Q: What does r2SCAN+rVV10 give for C12H17NO4S (No. 4)?
A: The theoretical energy band gap is 4.23 eV.

Q: What does hybrid DFT (HSE06) give for ScOCl (No. 59)?
A: The theoretical energy band gap is 6.00 eV.

Q: What does r2SCAN+rVV10 give for Y4AsTe2Se (No. 10)?
A: The theoretical energy band gap is 0.00 eV.

Task: estimate the hybrid DFT (HSE06) result for K4TlBr5 (No. 71).
Answer: theoretical energy band gap 4.43 eV